First-principles data

When Co₂NCl (space group P3m1) is calculated with DFT-PBE (remark: doubtful), the cell volume per atom is 13 Å³ per atom.
We ran PBE+D3 on GaB₃SbN₃ (space group R3m) (remark: doubtful: it includes the strain energy of another functional's geometry) and found that its E_f is -0.4 eV per atom.
We ran DFT-PBE on Al₄CuRh (space group P4/mmm) and found that its cell volume per atom is 17 Å³ per atom.
When zinc-blende cadmium sulphide (space group F-43m) (+1.5% strain along [111], no Poisson relaxation) is calculated with revPBE+D3, the lowest ω_opt(Γ) (< 0 if imaginary) is 240.0 1/cm.
When InCaRbP₂ (space group P-4m2) (under biaxial strain of +2.4% in the (001) plane, other dimensions fixed) is calculated with HSE06@PBE, the theoretical minimum direct band gap is 1.436 eV.
We ran DFT-PBE on Mo₂Nb₃ZrN₆ (space group P3m1) (under biaxial strain of -1.2% in the (0001) plane) and found that its cell volume per atom is 11 Å³ per atom.
When TaNb5 (space group P2/m) (on the lattice of TaW5) is calculated with PW91, the theoretical band gap is 0.0 eV.
When Al₃In₂Sc₃N₈ (space group Cm) (Cm chemical order, 67% hetero-pairs) is calculated with DFT (LDA) (remark: doubtful: it includes the strain energy of another functional's geometry), the E − E(C2/m order, 33% unlike pairs) is 47.92 meV per atom.
We ran PET-OMAD-S (machine-learned potential) on MoNbTa₂C₄ (space group Cm) and found that its cell volume per atom is 11 Å³ per atom.
We ran DFT (LDA) on face-centered cubic palladium and found that its C44 is 79.15 GPa, its Poisson's ratio (Voigt–Reuss–Hill average) is 0.388, its aggregate compressional wave velocity VP is 4.916 km s⁻¹, its polycrystalline transverse sound velocity is 2.102 km s⁻¹ and its Debye characteristic temperature from elastic data is 292.2 K. When it is measured, the C44 is 71.73 GPa (cubic, single crystal, 300 K), the Poisson's ratio is 0.39 (296 K, annealed), the longitudinal speed of sound is 4540 m/s, or 4.54 km/s (fcc, 293 K), the transverse speed of sound is 1900 m/s, or 1.9 km/s (fcc) and the Debye temperature is 275 K (fcc, 298 K, calorimetric).
We ran DFT (LDA) on SnGe₃Si₂Sb₈ (space group Pm) and found that its DOS within ~0.4 eV of EF is 0.300 states/eV per atom.
We ran DFT-PBE on GaInSc₂Se₆ (space group R3) (under biaxial strain of +1% in the (0001) plane) (remark: doubtful: the gap is so narrow that the bands may be inverted) and found that its direction-averaged hole mass mh (harmonic mean) is 0.647 m_0.
When Al₃Co₃NbTi (space group R-3m) is calculated with MACE-MPA-0 (machine-learned potential), the bulk modulus K is 140 GPa.
When Mo₃WN₄ (space group P-6m2) is calculated with MACE-MPA-0 (machine-learned potential), the C44 is 194.9 GPa, the Poisson's ratio (Voigt–Reuss–Hill average) is 0.289, the aggregate compressional wave velocity VP is 8.026 km s⁻¹, the polycrystalline transverse sound velocity is 4.370 km s⁻¹ and the Debye characteristic temperature from elastic data is 675.0 K.
We ran MACE-MPA-0+D3(BJ) (machine-learned potential) on titania (space group Pnma) and found that its E_f is -3.1 eV per atom. In experiments on TiO2 (phase not stated), the formation enthalpy is -3.264 eV/atom (298 K).
We ran DFT-PBE on TaWN2 (space group P3m1) (+0.8% biaxial strain in the (0001) plane) and found that its cell volume per atom is 13 Å³ per atom.